DFT results

Q: What does r2SCAN give for the (11$\bar{2}$0) facet of Ta$_{4}$C$_{2}$N (R$\bar{3}$m) (6.2 Å slab)?
A: The mean NN distance is 2.109 Å, the slab thickness d between the centres of the outermost atoms is 4.684 Å and the minimum atomic pair distance r$_{min}$ is 2.074 Å.

Q: What does r2SCAN+D3(BJ)-ATM give for a Sr dopant on an Y site ($\mathrm{Sr_{Y}}$) in Y$_{2}$Mo$_{2}$O$_{7}$ pyrochlore (1 of 8 replaced) (remark: doubtful: it includes the strain energy of another functional's geometry)?
A: The substitutional energy is 1.50 eV.